First-principles data

anatase TiO2, interstitial N diffusion, path: the lowest for long-range travel within one plane, charge -1 / DFT-r2SCAN (remark: not checked against measurements) / lowest principal component of the activation elastic dipole tensor, transition state minus the orientation average of the ground state (positive if the crystal expands): -4.7 eV / middle eigenvalue of ΔP = P_saddle − ⟨P_ground state⟩, with ⟨ ⟩ the average over orientations (positive for lattice expansion): -1.1 eV / largest principal value of the saddle-point elastic dipole tensor relative to the orientationally averaged ground-state dipole tensor (positive for lattice expansion): 3.3 eV
AlIr (Pm-3m, No. 221), Hf diffusing by the vacancy mechanism, on the Al sublattice, in a pair with one Al vacancy / PBEsol on r2SCAN geometries (remark: the same calculation in r2SCAN missed its lab check) / diffusion activation energy at constant vacancy concentration: 3.33 eV
an O vacancy near the interface of SiO2 on Si3N4 (model 2), 0.6 Å into the amorphous SiO2 from interface 1, at a site bonded to 2 Si / HISS (remark: one site in one model; one charge is only metastable; the same calculation in HSE06 missed its lab check) / -1/-2 trap level above the valence band edge of amorphous Si3N4: 5.39 eV
a bilayer of WSSe (S-W-Se from the bottom) on WSSe (Se-W-S from the bottom) in AbA AbA stacking, at +2% biaxial strain, sites lettered from the bottom, anions in capitals / optB86b-vdW (remark: not checked against measurements; sensitive to the choice of valence shells) / stacking energy relative to AbA BcB: 77.72 meV per unit cell / vdW gap d_vdW (atomic plane to atomic plane): 3.635 Å
Ru (P63/mmc, No. 194), Ta_Ru + N_i defect complex, 96-site supercell, pair separation 3.63 Å, 2 common host neighbors, N coordinated by 6 Ru / RPBE on rescaled r2SCAN geometries (remark: not checked against measurements) / E_b (positive if bound): 0.075 eV
amorphous InGaO_x (In/Ga = 2/1), O atom (bonded to 3 In and 1 Ga; to 2 In and 2 Ga without the defect; 3.44 Å from the defect) at interstitial H (charge -1; as H on metal; nearest metals In at 1.8 Å, In at 2.0 Å, Ga at 2.7 Å, In at 3.5 Å and In at 3.6 Å) / LAK on r2SCAN geometries (remark: such values missed their lab check; a learned potential made the glass; usually not the lowest form at this charge; includes a lasting rearrangement of the glass) / ¹⁷O quadrupolar coupling constant C_Q: -2.28 MHz
amorphous InGaO_x (In/Ga = 1/2), In atom (bonded to 6 O; to 5 O without the defect; 2.85 Å from the defect) at interstitial H (charge -1; as a hydroxyl; nearest metals Ga at 2.5 Å, Ga at 2.6 Å, In at 2.8 Å, In at 3.0 Å and In at 3.1 Å) / DFT-r2SCAN (remark: such values missed their lab check, which had only other elements; a learned potential made the glass; metals trap two of the electrons, and in HSE06 such forms are almost never as stable as charge +1; includes a lasting rearrangement of the glass) / quadrupole coupling constant C_Q of ¹¹⁵In: 194 MHz / EFG asymmetry parameter η: 0.82
C on Si's site near the interface of nitrided SiO2 on the polar faces of 4H-SiC, 0.7 Å into the 4H-SiC from interface 1, the Si face, (0001), of 4H-SiC against nitrided SiO2, at a site bonded to 3 C + 1 N / DFT-r2SCAN (remark: one site in one model; a metastable level in HSE06; the same calculation in HSE06 missed its lab check) / trap energy E_T − E_V for the 0/-1 transition, with E_V of 4H-SiC: 2.46 eV
monoclinic ZrO2 (P21/c), Hf on Zr's site next to Ti on Zr's site, charge -2, spin 1, about C1 symmetry, nucleus: Hf with 7 O at 2.08 to 2.27 Å, part of the defect, 3.4 Å from the atom with the most spin / DD-PBE0 on HSE06 geometries (remark: hardly checked against measurements for such a metal; the isotropic part lacks core polarization) / isotropic component of the ¹⁷⁷Hf hyperfine tensor: 3.66 MHz / ¹⁷⁷Hf dipolar HFC A_dip (A∥ = A_iso + 2A_dip): -0.10 MHz
a bilayer of GaSe-type GaInS2 (S-In-Ga-S from the bottom) on SnSe2 in AbC CaaC stacking, sites lettered from the bottom, anions in capitals, strained to a common lattice / rev-vdW-DF2 (remark: not checked against measurements; sensitive to the choice of valence shells) / energy relative to AbC AbbA stacking: 78.64 meV per unit cell / vdW gap d_vdW (atomic plane to atomic plane): 3.703 Å
amorphous InZnO_x (In/Zn = 2/1), O atom (bonded to 4 In; 2.86 Å from the defect) at an O vacancy holding one H (charge +1; as H on metal; the missing O was bonded to 3 In and 1 Zn; nearest metals In at 2.3 Å, In at 2.4 Å, In at 2.4 Å, Zn at 2.7 Å and In at 2.9 Å) / HSE06 on r2SCAN geometries (remark: such values missed their lab check; a learned potential made the glass; the structure isn't a minimum in HSE06; includes a lasting rearrangement of the glass; the sign means little, as η is near 1) / ¹⁷O quadrupolar coupling constant C_Q: -1.58 MHz
gaseous LuCl3, name: lutetium trichloride / G0W0@ωB97X-D3(BJ)//ωB97X-D3(BJ) (remark: not checked against measurements) / IE of occupied level 1, numbered from the top with degenerate levels merged: 11.7 eV / IE of occupied level 2, numbered from the top with degenerate levels merged: 12.2 eV / IE of occupied level 3, numbered from the top with degenerate levels merged: 12.8 eV / IE of occupied level 4, numbered from the top with degenerate levels merged: 13.4 eV / IE of occupied level 5, numbered from the top with degenerate levels merged: 17.7 eV / IE of occupied level 6, numbered from the top with degenerate levels merged: 24.3 eV
SiH3CH2CHCH2* → CH2CHCH2* + SiH3* on the Ni/Si-terminated NiSi(010) surface (b < a < c) / harmonic transition-state theory on RPBE//rev-vdW-DF2 (remark: a much lower path may exist) / log10 of the rate constant of the forward reaction in s⁻¹ at 200 °C: -0.7 / log10 of the rate constant of the forward reaction in s⁻¹ at 300 °C: 1.9 / log10 of the rate constant of the forward reaction in s⁻¹ at 400 °C: 3.7 / log10 of the reactive sticking coefficient at 300 °C: -6.0
beta-Ga2O3, complex formed by a Sn substitutional on Ga and the O self-interstitial, charge 0, spin 1/2, on the Ga site with 6 O at a mean 2.00 Å, about C1 symmetry, nucleus: Ga with 5 O at 1.83 to 2.22 Å, 2.22 Å from the atom with the most spin / PBEsol on HSE06 geometries (remark: this charge is never the stable one) / ⁶⁹Ga quadrupolar coupling constant C_Q: 21.9 MHz / Voronoi spin population of the atom: -0.004 electrons
rhombohedral LaAlO3 (R-3c), Sc on Al's site, net spin 1 μB at charge +1 and 0 μB at charge 0 / DFT-HSE06 (remark: from an extrapolated curve; such values missed their lab check) / E(q = +1, R_eq of q = 0) − E(q = +1, R_eq of q = +1): 0.79 eV / Huang–Rhys factor in charge state +1, starting from the geometry of charge state 0: 21
rutile SnO2 (P42/mnm, No. 136), Ca substitutional on Sn, charge 0, spin 1, about C2v symmetry, nucleus: Sn with 6 O at 2.04 to 2.07 Å, 4.73 Å from the atom with the most spin, mean of 4 alike / DFT-HSE06 (remark: the isotropic part lacks core polarization) / isotropic ¹¹⁹Sn hyperfine coupling constant A_iso: 7.99 MHz / A_dip(¹¹⁹Sn) (A∥ = A_iso + 2A_dip): -0.50 MHz